DFT results

1. K2CdSiTe4 (I-42m): DFT (PBEsol) elastic constant C33 52.55 GPa, elastic constant C44 7.96 GPa, ν (Hill average) 0.277, speed of sound (longitudinal, polycrystalline) 2.653 km/s, vt (polycrystal) 1.473 km/s, Debye temperature from elastic constants 154.0 K
2. LiHS (Pmc2_1): GLLB-SC harmonic average of the effective mass of holes over crystal directions 1.102 m0
3. Mo2SnC (R3m): PET-OMAD-S (machine-learned potential) (remark: without LO-TO splitting) maximum zone-center phonon frequency (no LO-TO splitting) 615 1/cm
4. Ag7Ni2 (I4/mmm): PET-OMat-S (machine-learned potential) V/N 16.1 Å³ per atom
5. Sc3CoGa3Ge2 (P-62m): SG4 V/N 16.3 Å³ per atom
6. PdNi2 (P-3m1): DFT (PBEsol) Fermi velocity averaged over the Fermi surface 2.546 10⁵ m/s, near-EF spin polarization -77.05 %, orbital magnetic moment of the most magnetic element 0.064 μ_B
7. TiIrCo4 (F-43m), +2.4% uniaxial deformation along [001]: DFT (PBEsol) ρ 11.14 g cm⁻³, nearest-neighbor distance averaged over all atoms 2.431 Å, shortest Ti–neighbor distance in the first coordination shell 2.704 Å, distance from Ti to its farthest first-shell neighbor 2.846 Å, average strain perpendicular to the loading direction -0.753 %
8. VBr2Cl (Ama2): r2SCAN+rVV10 net spin moment 0.50 μB per atom
9. CrTe2F (R-3m): hybrid DFT (HSE06) net spin moment 0.74 μB per atom
10. CuBC4N4 (P-43m), (110) in-plane biaxial strain of -1%: DFT (r2SCAN) V/N 15.6 Å³ per atom
11. K2InGaTe4 (C2): AM05 (remark: doubtful: it includes the strain energy of another functional's geometry) relative energy taking the I-4 atomic ordering with 100% unlike-species pairs as zero -4.784 meV per atom
12. SbTiO3 (R3m): hybrid DFT (HSE06) largest local spin magnetic moment μ_spin 0.879 μ_B
13. Pd3Au2AgIn2 (R3m): optPBE-vdW (remark: doubtful: it includes the strain energy of another functional's geometry) heat of formation -0.28 eV per atom
14. Ta2NbSbO10 (Pm), +4.5% biaxial strain in the (010) plane, other dimensions held: DFT (PBEsol) E_strain 32.47 meV per atom, mean in-plane normal stress in the tension-positive convention 7.014 GPa
15. CaCoGe (P4/nmm): hybrid DFT (HSE06) V/N 18.9 Å³ per atom
16. CH2Br2 (C2/c): r2SCAN+D3(BJ) lattice parameter along the a axis 12.07 Å, unit-cell parameter b 4.395 Å, lattice parameter c 14.59 Å, ρ 3.179 g cm⁻³, nearest-neighbor distance averaged over all atoms 1.425 Å, β (conventional cell) 110.2 degrees
17. KCO2H (Cmcm), +2% biaxial strain in the (100) plane: DFT (PBEsol) V/N 14.0 Å³ per atom
18. MnFeGe (Pmmn): DFT-LDA net spin moment 1.59 μB per atom
19. VCoGe (P4_2/mmc): DFT (r2SCAN) relative energy vs. F-43m ordering 294.2 meV per atom
20. ordered Mg0.125Zn0.875O (Cm): HSE06@PBE computed band gap 2.86 eV
21. Ag2Cu3 (R-3m): AM05 V/N 13.7 Å³ per atom
22. La4ZnAg2Ga (R3m), R3m ordering, 75% unlike pairs: DFT (r2SCAN) heat of formation -0.38 eV per atom
23. zeta-V4C3: r2SCAN+SOC heat of formation -0.63 eV per atom
24. RhCu2Al4 (Cmmm), (001) in-plane biaxial strain of +1%: DFT (PBEsol) V/N 14.5 Å³ per atom